[r²SCAN+rVV10 with dielectric-dependent hybrid r²SCAN band edges] GaSb(110)/ZnTe(110) junction: Ev(film) - Ev(substrate) = 0.90 eV; vs expt.: the interface of GaSb with ZnTe: valence band offset 0.34 eV (in size, crystalline ZnTe on GaSb(110), photoemission)
[r²SCAN+rVV10] cubic CdS(110)/CuAlTe2(110) junction: Ev(film) - Ev(substrate) = -1.58 eV
[r²SCAN+rVV10 with HSE06 band edges] C2/c Nb2O5(001) on I4/mmm Ca2ZnN2(110): Ev(film) - Ev(substrate) = -2.68 eV, Ec(film) - Ec(substrate) = -0.17 eV
[r²SCAN+rVV10 with HSE06 band edges] c-BN(100)/Li3NbO4(100) junction: Ev(film) - Ev(substrate) = 2.12 eV, Ec(film) - Ec(substrate) = 2.43 eV